Simulation summary

threefold vacancy beside Al in polar HfO2 at Δμ(O) = −2 eV was studied in r2SCAN (Freysoldt), where its first-electron trap depth equals 1.50 eV, its relaxation energy for the first trapped electron equals 1.08 eV, its U (correlation energy) equals 0.266 eV and its binding energy Eb equals 1.17 eV.